At the r2SCAN+rVV10 level, the etch step (*Si)2(*SiBr)SiBr + H(g) → Si-H-Si, with the radical bridging the two atoms whose bond has parted (H• breaking the Si-Si dimer bond) on dimer-reconstructed Si(100)-(2×1) surface with each dimer atom capped by one Br (1.18 nm² surface cell) shows a zero-point correction to the adsorption energy before reaction of 0.03 eV.